First-principles data

Calculations on a Mo atom occupying a vanadium lattice site in scheelite-type ScVO₄ (No. 88) (under the most favorable growth conditions for the defect) with r2SCAN with HSE06 band edges yield a defect formation energy with E_F halfway between the VBM and CBM of -0.73 eV.
Calculations on the 193Ir Mössbauer spectrum of Zr₃IrAu₂Al₃ (No. 189) with r2SCAN meta-GGA yield a nuclear quadrupole splitting of Ir of -2.05 mm/s, an Ir-site V_zz of -13.3 ×10²¹ V/m² and a quadrupole asymmetry parameter for iridium of 0.00.
With r2SCAN+rVV10, we obtain for Ni₃Se₂ (112̄0) grown on Mg₂PN₃ (100) (remark: this method failed a lab check: work of separation) a work of separation (WoS) of 1.15 J m-2.
Calculations on BiP (C2/m) with r2SCAN+rVV10 yield a visible transmittance T_vis at a film thickness of 10 nm of 37 %.
Calculations on CB electrons in IrSe₂ (No. 62) with r2SCAN+SOC (remark: The undoped crystal's own electrons and holes change the coefficient by 10 μV/K or more up to 10²¹ per cm³ at 300 K, up to 10²¹ at 600 K and up to 10²¹ at 900 K, and the second set's often at heavier doping and lower temperature too. Those values, of which some even have their sign reversed, hang on the overlap, and on giving electrons and holes the same relaxation time. r2SCAN can close a real gap) yield a thermopower at 300 K for a doping level of 1e+21 cm⁻³ of -16 μV K⁻¹.
Calculations on the 197Au Mössbauer spectrum of Ba₃Pd₈Au (No. 160) with r2SCAN meta-GGA yield a nuclear quadrupole splitting of Au of -0.56 mm/s, an Au-site V_zz of -5.32 ×10²¹ V/m² and a quadrupole asymmetry parameter for gold of 0.00.
With r2SCAN meta-GGA, we obtain for Sc₃IrO (No. 167) an Ir-site V_zz of -30.9 ×10²¹ V/m² and a quadrupole asymmetry parameter for iridium of 0.00.
Calculations on CB electrons in FeTiTe (No. 216) with HSE06+SOC yield a maximum power factor divided by relaxation time at 300 K of 44 ×10¹⁰ W/(m K² s), a maximum power factor divided by relaxation time at 600 K of 73 ×10¹⁰ W/(m K² s) and a maximum power factor divided by relaxation time at 900 K of 88 ×10¹⁰ W/(m K² s).
Calculations on Cu₂MgSiSe₄ (010) on a BiCuS₂ (001) substrate with r2SCAN+rVV10 with HSE06 band edges (remark: this method missed its lab check) yield an E_v(film) - E_v(substrate) of 0.15 eV.
Calculations on Sc₆AtO₁₂ (No. 148) with HSE06 hybrid DFT yield a calculated energy band gap of 1.30 eV.
With HSE06+SOC, we obtain for CB electrons in BaSc₂Si₃O₁₀ (No. 11) (remark: The electrons are so heavy that they may hop rather than move in bands, which the calculation assumes) a thermopower at 900 K for a doping level of 1e+18 cm⁻³ of -864 μV K⁻¹, a thermopower at 900 K for a doping level of 1e+19 cm⁻³ of -665 μV K⁻¹, a thermopower at 900 K for a doping level of 1e+20 cm⁻³ of -467 μV K⁻¹ and a thermopower at 900 K for a doping level of 1e+21 cm⁻³ of -268 μV K⁻¹.
With HSE06+SOC, we obtain for AuInS₂ (No. 194) an undoped electrical conductivity over relaxation time along the a axis at 900 K of 0.00013 ×10¹⁸ per Ω m s and a σ_c/τ (undoped, 900 K) of 0.00023 ×10¹⁸ per Ω m s.
With r2SCAN meta-GGA, we obtain for Ba4RhIr2O10 (Cmc21) a total spin moment M_spin with spin–orbit coupling (SOC) of 0.22 μB per formula unit.
With r2SCAN meta-GGA, we obtain for Pd₃AuP₈ (No. 148) an Au-site V_zz of -0.95 ×10²¹ V/m², a quadrupole asymmetry parameter for gold of 0.00, an absolute value of eQV_zz/h at the gold nucleus of 12.6 MHz and a maximum gold nuclear quadrupole resonance (NQR) frequency of 6.30 MHz.
Calculations on BaMgIrSi (No. 129) with r2SCAN meta-GGA yield an Ir-site V_zz of 13.3 ×10²¹ V/m², a quadrupole asymmetry parameter for iridium of 0.00, an absolute value of eQV_zz/h at the iridium nucleus of 262 MHz and a maximum iridium nuclear quadrupole resonance (NQR) frequency of 131 MHz.
With r2SCAN meta-GGA, we obtain for LaAuGa (No. 44) an Au-site V_zz of 47.6 ×10²¹ V/m², a quadrupole asymmetry parameter for gold of 0.11, an absolute value of eQV_zz/h at the gold nucleus of 629 MHz and a maximum gold nuclear quadrupole resonance (NQR) frequency of 315 MHz.
With r2SCAN+rVV10 with dielectric-dependent hybrid r2SCAN band edges, we obtain for ZnGeP₂ (101) on a CuGaSe₂ (101) substrate, coincidence cell 2 (remark: this method missed its lab check) an E_v(film) - E_v(substrate) of 0.09 eV.
With r2SCAN+SOC, we obtain for VPd9In2 (P4/mmm) a MAE per unit volume of -0.18 MJ/m³ and a MAE of -0.20 meV per magnetic atom.
Calculations on KIrF₅ (No. 15) with r2SCAN meta-GGA yield an absolute value of eQV_zz/h at the iridium nucleus of 248 MHz and a maximum iridium nuclear quadrupole resonance (NQR) frequency of 125 MHz.
With r2SCAN+SOC, we obtain for FeCoIr₂ (No. 119) an orbital magnetic moment of iron with spins along c of 0.091 μ_B, a Fe orbital magnetic moment (spin quantization axis along a) of 0.092 μ_B and a Co orbital magnetic moment (spin quantization axis along a) of 0.085 μ_B.
With r2SCAN+SOC, we obtain for CB electrons in Ge₃Te₂Se (No. 164) (remark: The undoped crystal's own electrons and holes change the coefficient by 10 μV/K or more up to 10¹⁸ per cm³ at 300 K, up to 10¹⁹ at 600 K and up to 10²⁰ at 900 K, and the second set's often at heavier doping and lower temperature too. Those values, of which some even have their sign reversed, hang on the gap, and on giving electrons and holes the same relaxation time. r2SCAN usually makes a gap too narrow. HSE06 gives these bands a gap of 0.29 eV) a thermopower at 900 K for a doping level of 1e+19 cm⁻³ of -16 μV K⁻¹.
Calculations on the 197Au Mössbauer spectrum of Ti₅AuAl₂ (No. 139) with r2SCAN meta-GGA yield a nuclear quadrupole splitting of Au of 0.44 mm/s, an Au-site V_zz of 4.10 ×10²¹ V/m² and a quadrupole asymmetry parameter for gold of 0.00.
With r2SCAN+rVV10, we obtain for Ge₄TeSe₃ (No. 160) a one-dimensional rms displacement of Ge atoms at 0 K of 0.049 Å, a one-dimensional rms displacement of Te atoms at 0 K of 0.039 Å and a one-dimensional rms displacement of Se atoms at 0 K of 0.048 Å.
With r2SCAN+U+rVV10, we obtain for MnAsF₂ (No. 11) a calculated energy band gap of 0.62 eV.